Calculated properties

DFT-PBEsol predicts that CsK2I3 (P-3m1) has a reciprocal of the direction-averaged inverse hole effective mass of 1.149 m_0, a VRH shear modulus G of 5.47 GPa, an E_VRH of 14.14 GPa, an elastic stiffness constant C11 of 17.96 GPa and an elastic stiffness constant C12 of 6.27 GPa.
TM gives Tl2SeCl4Br2 (#139) (+1.5% equibiaxial strain in (001)) a reciprocal of the direction-averaged inverse hole effective mass of 2.103 m_0.
r2SCAN+rVV10 gives Sr2SeI2 (P-3m1) a reciprocal of the direction-averaged inverse hole effective mass of 0.696 m_0 and a median energy of optical transitions of 7.015 eV.
TASK gives SiSe2 (P-3m1) (+1.5% biaxial strain in the (0001) plane) a reciprocal of the direction-averaged inverse hole effective mass of 0.425 m_0.
DFT (LDA) gives C26H18Se2 (#2) (remark: doubtful) a reciprocal of the direction-averaged inverse hole effective mass of 4.359 m_0.
mBJ predicts that HZn2PS5 (#2) has a reciprocal of the direction-averaged inverse hole effective mass of 1.555 m_0.
MS0 gives KLiNb2O6 (Amm2) a reciprocal of the direction-averaged inverse hole effective mass of 1.602 m_0.
revTPSS gives Mg2GeO4 (Cmc21) a reciprocal of the direction-averaged inverse hole effective mass of 1.723 m_0.